DFT results

Within DFT (r2SCAN), orthorhombic AuPt₂MgO₆ in Cmmm is found to have a calculated band gap with SOC of 0.00 eV.